Simulation summary

Calculations on PdCoSi2(0 0 1) (P21) (film thickness 13.8 Å) with revPBE (remark: doubtful: it includes the strain energy of another functional's geometry) yield a surface energy per unit area of 1.11 J/m2.
Calculations on ordered Si0.5Ge0.25Sn0.25(11-20) (P3m1) (4.1 Å thick hydrogen-passivated film) with HSE06 yield an EA of 2.44 eV.
With PBEsol, we obtain for Be2MgB2O6 (Pnnm) a Be–neighbour distance averaged over the 6 closest atoms of 1.904 Å.
Calculations on SnHfO4 (Cmmm) (subjected to -0.8% equibiaxial strain parallel to (010), a {110} plane of the underlying tetragonal lattice) with PBEsol yield a cell parameter a of 6.720 Å, a b of 6.857 Å and a unit-cell parameter c of 3.169 Å.
Calculations on orthorhombic W2C with RPBE yield a mean density of states in a window of roughly ±0.4 eV centred on E_F of 0.472 states/eV per atom.
Calculations on NiPdGe2(0 1 0) (Pmc21) (film thickness 12.0 Å) with PBE yield a work function Φ of 4.31 eV.
With PBEsol, we obtain for NiPtV(0 1 0) (Imm2) (film thickness 7.3 Å) a mean density of states in a window of roughly ±0.2 eV centred on E_F of 1.315 states/eV per atom.
With rev-vdW-DF2, we obtain for a sheet of graphite (C) (P63/mmc) (4-layer) a cleavage energy E_cl of 0.41 J/m2.
Calculations on ordered Al0.8Ga0.2N (R3m) with HSE06@PBE yield a computed largest spacing between adjacent energy levels near the Fermi level of 4.195 eV and a computed gap between the highest occupied and lowest unoccupied levels of 4.195 eV.
With HSE06@PBE, we obtain for Sn2HfSiO8 (Cmm2) a computed largest spacing between adjacent energy levels near the Fermi level of 3.837 eV and a computed gap between the highest occupied and lowest unoccupied levels of 3.837 eV.
Calculations on a sheet of Bi4Se3Te3 (P2/m) (2 layers) with HSE06 yield a computed direct band gap of 0.926 eV.
With r2SCAN+D3(BJ), we obtain for tetragonal double perovskite GaSr2SbO6(1 0 0) (film thickness 8.3 Å) an EA of 4.49 eV.